Simulation summary

arsenic vacancy near the Al2O3/In0.5Ga0.5As(110) interface, 0.6 Å into the In0.5Ga0.5As from interface 1, the upper (110) face of In0.5Ga0.5As against Al2O3, at a site bonded to 1 Al + 2 Ga + 1 In by HSE06 (remark: one site in one model; includes a wider rearrangement of the stack; not converged with the cell's size; this method missed its lab check) -> thermodynamic charge transition level ε(+1/-1) referenced to the In0.5Ga0.5As valence band maximum 0.36 eV, trap level (+1/-1) below EC of In0.5Ga0.5As 0.16 eV, ε(+1/-1) − E_VBM, a-Al2O3 4.46 eV, Ec − E(+1/-1), amorphous Al2O3 0.98 eV